Crystal & Symmetry & System & Theory & Remark & Surface energy γ [J/m2] \\
\hline
KYF₄ & R3̄m & (112̄0)-oriented surface, 7.9 Å film & rev-vdW-DF2 & doubtful: it includes the strain energy of another functional's geometry & 0.49 \\
Na₃PN₂O₆ & Imm2 & (010)-oriented surface, 5.2 Å film & r²SCAN & - & 0.28 \\
InGa₂SbAs₂ & P3m1 & (112̄0)-oriented surface, 4.2 Å film & LDA & - & 0.55 \\
L12 Fe₃Pt & Pm3̄m & (111)-oriented surface, 6.5 Å film & PET-OMat-S (machine-learned potential) & - & 1.96 \\
LaB6 & Pm-3m & (111) surface, 9.5 Å film & PW91 & doubtful: it includes the strain energy of another functional's geometry & 1.52 \\
BiInO3 & Pnma & (100) surface, 12.2 Å film & SevenNet-l3i5 (machine-learned potential) & - & 0.64 \\
delta-WN & - & (112̄0)-oriented surface, 8.6 Å film & GGA-PBEsol & doubtful: it includes the strain energy of another functional's geometry & 2.08 \\
NbPS & Immm & (001)-oriented surface, 11.9 Å film & GGA-PBEsol & - & 1.40 \\
MgCdZn₂S₄ & R3m & (112̄0)-oriented surface, 9.8 Å film & PET-OMAD-S (machine-learned potential) & - & 0.44 \\
NiCu & Pm3̄m & (110)-oriented surface, 10.0 Å film & MACE-MPA-0 (machine-learned potential) & - & 1.69 \\
Lu₂Pd₂In & P4/mbm & (100)-oriented surface, 11.3 Å film & GGA-PBEsol & - & 1.47 \\
LaH₂F & P6/mmm & (112̄0)-oriented surface, 4.1 Å film & r²SCAN & doubtful: it includes the strain energy of another functional's geometry & 0.51 \\
rock salt ScN & - & (001)-oriented surface, 8.9 Å film & LDA & doubtful: it includes the strain energy of another functional's geometry & 1.62 \\
Cu₂Al₃ & P3̄m1 & (101̄0)-oriented surface, 10.8 Å film & PBE+D3(BJ) & doubtful: it includes the strain energy of another functional's geometry & 1.91 \\
W₃GeSi₅ & Fmm2 & (010)-oriented surface, 13.7 Å film & r2SCAN+SOC & doubtful: it includes the strain energy of another functional's geometry & 2.44 \\
CuPt-ordered Ga₀.₅Al₀.₅As & - & (112̄0)-oriented surface, 8.0 Å film & GGA-PBE & doubtful: it includes the strain energy of another functional's geometry & 0.64 \\